First-principles data

DFT (r2SCAN) predicts that an O atom (bonded to 1 Ga and 2 Zn; 3.22 Å from the defect) at an O vacancy holding one H (charge -1; as H on metal; the missing O was bonded to 1 In, 1 Ga and 1 Zn; nearest metals In at 1.5 Å, Ga at 1.7 Å, Zn at 1.9 Å, Zn at 3.4 Å and Zn at 3.4 Å) in amorphous InGaZnO4 with a low mass density of 5.24 g cm⁻³ (remark: not checked against measurements; a learned potential made the glass; metals trap two of the electrons, and in HSE06 such forms are almost never as stable as charge +1; without the cell's charged background, about 0.2 eV higher per unit of positive charge; with the core hole its sign may differ) has an initial-state O 1s binding-energy shift (relative to its element's mean in the defect-free film) of -0.46 eV and an initial-state O 1s binding-energy shift (relative to the same atom without the defect) of -0.09 eV.
DD-PBE0 on HSE06 geometries predicts that an O_P center in indium(III) phosphide (charge 0, spin 1/2, about Td symmetry, nucleus: P with 4 In at 2.56 Å, 10.22 Å from the atom with the most spin, mean of 4 alike) has a net spin on the atom (in its Voronoi cell) of 0.001 electrons.
B3LYP-D4/C-PCM with no outer waters gives [Ge(C6H4O2)(OH)2(H2O)]⁰(aq) (trigonal bipyramidal, singlet, ligand bound by 2 phenolic O; ligand, in any protonation state: catecholate) a shortest bond length from Ge to the ligand's phenolic O of 1.832 Å, a longest bond length from Ge to the ligand's phenolic O of 1.877 Å, a bond length from Ge to hydroxide of 1.782 Å and a bond length from Ge to water of 2.077 Å.
hybrid DFT (HSE06) predicts that I on Ge's site in GeSi3 in P-4m2 (an ordered alloy) (remark: a charge may not be stable; this method missed its lab check on levels) has a zero phonon line (electron capture at charge +2) of 0.64 eV, a relaxation energy (electron capture at charge +2) of 0.04 eV, an emission peak if radiative (electron capture at charge +2) of 0.60 eV and an emission width at 300 K (electron capture at charge +2) of 0.11 eV.
r2SCAN+rVV10 predicts that a neutral Ga atom on Al's site in H-covered AlN(0001) (H on three top atoms in four, 1.00 nm² cell) has a change in the cell's outward dipole (with Ga in the top atomic layer (a covered site), from the slab with Ga in the fifth atomic layer) of 0.08 e Å, a change in the cell's outward dipole (with Ga in the top atomic layer (a threefold site), from the slab with Ga in the fifth atomic layer) of 0.01 e Å and a change in the cell's outward dipole (with Ga in the third atomic layer, from the slab with Ga in the fifth atomic layer) of 0.03 e Å.
transition-state theory on HSE06-D3(BJ) on r2SCAN+rVV10 geometries gives one Xe atom on free-standing graphene with a six-atom hole (one ring) whose 6 rim atoms each carry one H (remark: not checked against measurements; rough, by a factor of ten or more; no tunnelling) a log10 of the rate of crossing the barrier through the sheet in s⁻¹ (per opening, from the gas at 1 bar, 25 °C) of -66.3 and a log10 of the rate of crossing the barrier through the sheet in s⁻¹ (per opening, from the gas at 1 bar, 400 °C) of -26.2.
r2SCAN+rVV10 gives a rearranged form of amorphous HfO2 with F, after adsorbing 0.8 HF per nm² (1.20 nm² cell) (remark: one patch of a glass that a learned potential made) a mean Bader charge before the modification (surface Hf bonded to 1 F of the added atoms) of 2.74 e, a mean Bader charge after the modification (surface Hf bonded to 1 F of the added atoms) of 2.79 e, a mean length of the intact back bonds to F, O before the modification (surface Hf bonded to 1 F of the added atoms) of 2.070 Å and a mean length of the intact back bonds to F, O after the modification (surface Hf bonded to 1 F of the added atoms) of 2.129 Å.
PBEsol on HSE06 geometries gives Sn on Si's site next to interstitial O in α-quartz SiO2 in P3221 (charge +2, spin 1, about C1 symmetry, nucleus: Sn with 5 O at 1.88 to 2.39 Å, part of the defect, 3.42 Å from the atom with the most spin) (remark: the isotropic part lacks core polarization) an isotropic ¹¹⁹Sn hyperfine coupling a of 12.5 MHz and an axial ¹¹⁹Sn hyperfine coupling b (A∥ = a + 2b) of -0.64 MHz.